Simulation summary

low-cristobalite SiO2(101) with 4.9 single silanol groups per square nanometre, reaction O-Zr(NMe2)3* + O3 → O-Zr(NMe2)2(NMeCH2-OOOH)* (oxidant's insertion; following O-H* + Zr(NMe2)4 → O-Zr(NMe2)3* + HNMe2; the grafted Zr is bonded to one O and one OH of the surface), surface cell area 1.63 nm² by r2SCAN+rVV10 (remark: an electron probably moves on adsorption; its electronic state is in doubt; other bonds change too; the starting surface has a lower form; the surface has already gained unpaired spins) => zero-point energy correction to the activation energy from the adsorbed state -0.15 eV